First-principles data

| Formula | Symmetry | Case | Functional | Remark | Result |
|---|---|---|---|---|---|
| TiNb4 | C2/m | - | N12 | - | average DOS within approximately ±0.2 eV of the Fermi level 1.548 states/eV per atom |
| (100) Pt₂AuGa₂ surface | P4/mbm | thickness t = 7.4 Å | DFT-PBEsol | - | average DOS within approximately ±0.2 eV of the Fermi level 0.339 states/eV per atom |
| Y6AsSe5 | C2/m | (010) surface, 6.0 Å film | HSE12s | doubtful | average DOS within approximately ±0.2 eV of the Fermi level 0.458 states/eV per atom |
| (100) YTiIr₂Al surface | I4̄m2 | thickness t = 4.0 Å | DFT (LDA) | doubtful | average DOS within approximately ±0.2 eV of the Fermi level 0.775 states/eV per atom |
| Zr4Sb2AsP | P-3m1 | (11-20) surface, 7.7 Å film | vdW-DF-C09 | - | average DOS within approximately ±0.2 eV of the Fermi level 0.608 states/eV per atom |
| (100) Zr₂AuAl₂ surface | P4/mbm | thickness t = 19.7 Å | HISS+SOC | - | average DOS within approximately ±0.2 eV of the Fermi level 0.271 states/eV per atom |
| (010) Ag₂AsSe₃ surface | Imm2 | thickness t = 12.0 Å | DFT-PBEsol | - | average DOS within approximately ±0.2 eV of the Fermi level 0.430 states/eV per atom |
| (101) Cr₃B₂ surface | P4/mbm | thickness t = 7.6 Å | DFT (LDA) | doubtful: the cells may be in different spin or electronic states, so their differences needn't come from the stated change | average DOS within approximately ±0.2 eV of the Fermi level 0.866 states/eV per atom |
| (100) Hf₃CoGe₂ surface | Pnma | thickness t = 10.5 Å | optB88-vdW | - | average DOS within approximately ±0.2 eV of the Fermi level 0.714 states/eV per atom |
| YZr₂N₃ | I4/mmm | - | DFT-HSE06 | - | average DOS within approximately ±0.2 eV of the Fermi level 0.209 states/eV per atom |
| Pt₄NiCu₅ | - | (100) thin film, thickness t ≈ 13 Å (ordered-cell indices), Ag substitution at the outermost Cu sites | DFT-HSE06 | - | average DOS within approximately ±0.2 eV of the Fermi level 0.284 states/eV per atom; spin polarisation near the Fermi level -12.52 %; maximum spin magnetic moment on a single atom 1.408 μ_B |
| (001) Ti₈ZnSb₂ surface | C2/m | thickness t = 12.7 Å | r²SCAN+rVV10 | - | average DOS within approximately ±0.2 eV of the Fermi level 1.212 states/eV per atom |
| Pd2Au8Ag | C2/m | (110) surface, 7.8 Å film | HISS | - | average DOS within approximately ±0.2 eV of the Fermi level 0.182 states/eV per atom |
| ZrTa5Mo6 | Immm | (001) surface, 20.4 Å film | DFT-HSE06 | - | average DOS within approximately ±0.2 eV of the Fermi level 0.705 states/eV per atom |
| (110) Pt₂PdCu₃ surface | P4/mmm | thickness t = 7.7 Å | MS-B86bl | doubtful | average DOS within approximately ±0.2 eV of the Fermi level 1.082 states/eV per atom |
| (112̄0) Y₃Sc₂ surface | R3̄m | thickness t = 3.4 Å | DFT (LDA) | - | average DOS within approximately ±0.2 eV of the Fermi level 2.872 states/eV per atom |
| molybdenum diphosphide (MoP₂) | Cmc2₁ | (100) face, thickness t = 4.7 Å | DFT-r2SCAN | - | average DOS within approximately ±0.2 eV of the Fermi level 0.590 states/eV per atom |
| Rh2CoAl | P3m1 | - | DFT-r2SCAN | - | average DOS within approximately ±0.2 eV of the Fermi level 0.801 states/eV per atom; mean Fermi speed 3.341 10⁵ m/s; spin polarisation near the Fermi level 7.37 %; maximum spin magnetic moment on a single atom 1.515 μ_B |
| ZrTa₃Al₂C₂ | P3m1 | - | DFT-r2SCAN | - | average DOS within approximately ±0.2 eV of the Fermi level 0.323 states/eV per atom |
| LaPt | - | (110) thin film, ≈13 Å thick, La → Gd substitution at the outermost La sites | DFT-PBEsol | - | average DOS within approximately ±0.2 eV of the Fermi level 0.817 states/eV per atom; spin polarisation near the Fermi level -34.76 %; maximum spin magnetic moment on a single atom 6.907 μ_B |
| SrCo₄Ge₆ | - | (001) thin film, thickness t ≈ 8 Å (ordered-cell indices), Sn substitution at the outermost Ge sites | vdW-DF-C09 | - | average DOS within approximately ±0.2 eV of the Fermi level 0.509 states/eV per atom |
| (112̄0) Hf₄AuGaN₂ surface | P6̄m2 | thickness t = 4.8 Å | DFT-r2SCAN | doubtful: the k-mesh, or the interpolation on it, may be too coarse | average DOS within approximately ±0.2 eV of the Fermi level 0.578 states/eV per atom |
| (112̄0) FeIr₂ surface | P3̄m1 | thickness t = 6.7 Å | DFT-HSE06 | - | average DOS within approximately ±0.2 eV of the Fermi level 0.520 states/eV per atom; spin polarisation near the Fermi level -11.31 %; maximum spin magnetic moment on a single atom 3.638 μ_B |
| (100) MgTiIrPt surface | I4̄m2 | thickness t = 4.1 Å | DFT-r2SCAN | - | average DOS within approximately ±0.2 eV of the Fermi level 0.607 states/eV per atom |